Simulation summary

Within HISS, Al_S in triclinic CuO14S2Te2Y2 [P-1, #2] (1/6 substitution) is found to have a calculated widest gap in the density of states around EF of 2.140 eV, a calculated highest occupied to lowest unoccupied eigenvalue gap of 2.041 eV, a net spin magnetic moment per cell of 0.000 Bohr magnetons and a largest single-site spin moment (m_max) of 0.262 Bohr magnetons.